First-principles data

| crystal | method | remark | electron barrier [eV] | hole barrier [eV] |
|---|---|---|---|---|
| Fm-3m Cu(110) on F-43m ScNiBi(110) | r2SCAN+rVV10 with HSE06 band edges | this method failed a lab check: a barrier's change between two metals on one substrate | 0.315 | -0.111 |